Computed values

According to r2SCAN+rVV10, a shorted capacitor of polar (Pca21) HfO2 (001) between O-ended RuO2(100) electrodes (8 cation planes thick, rutile RuO2 strained to fit the film, abrupt single-domain model, polarization counted from cubic fluorite, polarized from bottom to top, with one O moved from the film's outermost layer into the electrode at the top interface, one per 79 Å², neutral cell) (remark: not checked against measurements; an electrode reconstructed) has a minimum vacancy–ruthenium separation after structural relaxation of 2.06 angstrom, a minimum vacancy–oxygen separation after structural relaxation of 2.50 angstrom, a minimum vacancy–hafnium separation after structural relaxation of 2.08 angstrom, a post-relaxation distance between the moved O and the closest Ru of 1.90 angstrom and a distance from the moved O to the nearest O (after relaxation) of 2.14 Å.